We ran HSE06 on In2AlAs3 in I4/mmm, tetragonal (fixed In2GaAs3 cell) and found that its density of states within about 0.2 eV of the Fermi level is 0.431 states/eV per atom.
We ran PET-OMat-S (machine-learned potential) on FeCoPd4Cu10 in C2/m, monoclinic and found that its volume is 12.9 Å³ per atom.
When Sn3HfS3Se5 in P3m1, trigonal (under biaxial strain of -1% in the (0001) plane) is calculated with r²SCAN+rVV10, the volume is 24.6 Å³ per atom.
When BaCd2Al in Cmcm is calculated with PBEsol, the density of states within about 0.2 eV of the Fermi level is 0.603 states/eV per atom.
When GaAl4BP6 in Cm (+2% uniaxial strain along [010]) is calculated with HSE06, the calculated band gap is 1.80 eV.
We ran HSE06 on a sheet of Ge2SeTe (+1.5% biaxial strain in its plane) and found that its calculated band gap is 1.45 eV.
We ran r²SCAN+D3(BJ) on CuAl2GeO6 in P-3m1, trigonal and found that its reflectance at 589 nm is 10.47 %, its refractive index at 589 nm is 1.938, its extinction coefficient at 589 nm is 0.166, its refractive index at 193 nm is 1.855 and its extinction coefficient at 193 nm is 0.350.
When Fe3Sn2 in R-3m, rhombohedral (at 1.5 GPa) is calculated with PBEsol+DMFT, the largest lasting moment of a d shell in the paramagnet is 1.442 μB, the largest instantaneous moment of a d shell is 2.146 μB and the mass enhancement of the quasiparticles is 3.481.